Cr$_{2}$Ti$_{3}$Hf$_{2}$N$_{7}$ in R3m
functional: DFT-r2SCAN
magnetization M: 0.31 μB per atom

WCo$_{2}$ in Fd$\bar{3}$m
functional: DFT-r2SCAN
magnetization M: 1.29 μB per atom